Calculated properties

formula  case  theory  remark  Bader charge of Mo (ground state) [e]  Bader charge of Mo (with the core hole, counting its charge) [e]  range of the initial-state Mo 3d5/2 shifts over the like atoms (highest less lowest) [eV]
clean (110) surface of molybdenum  surface Mo atom (bonded to 10 Mo, and to Cl of the adsorbate; level with the adsorbate-free surface's top heavy atom; one of 6 alike) beside intact adsorbed TiCl4, coverage 0.89 per nm²  r²SCAN on r²SCAN+rVV10 geometries  partly dissociated, with a bond stretched by over 18%; at best metastable, as a reacted form is lower  0.08  -0.34  0.18